DFT results

We ran r²SCAN on half-Heusler VCoSn (remark: signs depend on the cell's orientation) and found that its linear electro-optic coefficient r$_{41}$ is -2.13 pm/V. We ran r²SCAN on orthorhombic BiGa$_{2}$OF$_{7}$ (#44) (remark: signs depend on the cell's orientation) and found that its linear electro-optic coefficient r$_{33}$ is 4.78 pm/V, its linear electro-optic coefficient r$_{42}$ is 2.23 pm/V, its linear electro-optic coefficient r$_{13}$ is 2.01 pm/V, its linear electro-optic coefficient r$_{23}$ is 1.82 pm/V and its linear electro-optic coefficient r$_{51}$ is 0.66 pm/V. We ran r²SCAN on monoclinic Sr$_{3}$B$_{6}$O$_{11}$F$_{2}$ (#4) (remark: signs depend on the cell's orientation) and found that its linear electro-optic coefficient r$_{22}$ is -1.29 pm/V, its linear electro-optic coefficient r$_{61}$ is 0.74 pm/V, its linear electro-optic coefficient r$_{12}$ is 0.63 pm/V, its linear electro-optic coefficient r$_{41}$ is 0.38 pm/V, its linear electro-optic coefficient r$_{63}$ is 0.36 pm/V and its linear electro-optic coefficient r$_{52}$ is 0.31 pm/V. When monoclinic molybdenum(VI) oxide (#7) is calculated with r²SCAN and r²SCAN+rVV10 (remark: signs depend on the cell's orientation), the linear electro-optic coefficient r$_{21}$ is 4.22 pm/V, the linear electro-optic coefficient r$_{62}$ is -3.77 pm/V, the linear electro-optic coefficient r$_{53}$ is -3.30 pm/V and the linear electro-optic coefficient r$_{51}$ is 3.23 pm/V. When SrTeSe2 (Pm) is calculated with r²SCAN and r²SCAN+rVV10 (remark: signs depend on the cell's orientation), the linear electro-optic coefficient r$_{33}$ is 63.7 pm/V, the linear electro-optic coefficient r$_{23}$ is 40.0 pm/V, the linear electro-optic coefficient r$_{42}$ is 28.0 pm/V, the linear electro-optic coefficient r$_{53}$ is -16.8 pm/V, the linear electro-optic coefficient r$_{11}$ is 6.47 pm/V and the linear electro-optic coefficient r$_{13}$ is -5.79 pm/V. We ran r²SCAN and r²SCAN+rVV10 on tetragonal Sr$_{4}$SbPO (#107) (remark: signs depend on the cell's orientation) and found that its linear electro-optic coefficient r$_{13}$ is 1.70 pm/V, its linear electro-optic coefficient r$_{33}$ is -1.21 pm/V and its linear electro-optic coefficient r$_{51}$ is 1.08 pm/V. When monoclinic Ba$_{2}$NbO(PO$_{4}$)$_{2}$F (#4) is calculated with r²SCAN (remark: signs depend on the cell's orientation), the linear electro-optic coefficient r$_{41}$ is -0.08 pm/V and the linear electro-optic coefficient r$_{52}$ is -0.02 pm/V. When trigonal WMo$_{2}$S$_{6}$ (#156) is calculated with r²SCAN and r²SCAN+rVV10 (remark: signs depend on the cell's orientation), the linear electro-optic coefficient r$_{22}$ is 0.15 pm/V, the linear electro-optic coefficient r$_{51}$ is -0.04 pm/V, the linear electro-optic coefficient r$_{13}$ is -0.02 pm/V and the linear electro-optic coefficient r$_{33}$ is 0.02 pm/V. When K3Nb(O2)4 (I-42m) is calculated with r²SCAN (remark: signs depend on the cell's orientation), the linear electro-optic coefficient r$_{63}$ is 3.13 pm/V and the linear electro-optic coefficient r$_{41}$ is 0.16 pm/V. When monoclinic bismuth disulfide (#4) is calculated with r²SCAN and r²SCAN+rVV10 (remark: signs depend on the cell's orientation), the linear electro-optic coefficient r$_{63}$ is -0.01 pm/V and the linear electro-optic coefficient r$_{41}$ is -0.01 pm/V. When Mg3Ga2Se6 (R3) is calculated with r²SCAN and r²SCAN+rVV10 (remark: signs depend on the cell's orientation), the linear electro-optic coefficient r$_{11}$ is -2.44 pm/V, the linear electro-optic coefficient r$_{33}$ is -2.06 pm/V, the linear electro-optic coefficient r$_{51}$ is 0.55 pm/V, the linear electro-optic coefficient r$_{13}$ is 0.43 pm/V, the linear electro-optic coefficient r$_{41}$ is 0.15 pm/V and the linear electro-optic coefficient r$_{22}$ is -0.12 pm/V. When monoclinic Ba$_{2}$GeS$_{5}$ (#8) is calculated with r²SCAN and r²SCAN+rVV10 (remark: signs depend on the cell's orientation), the linear electro-optic coefficient r$_{31}$ is 0.47 pm/V, the linear electro-optic coefficient r$_{42}$ is 0.43 pm/V, the linear electro-optic coefficient r$_{51}$ is 0.10 pm/V and the linear electro-optic coefficient r$_{53}$ is -0.09 pm/V.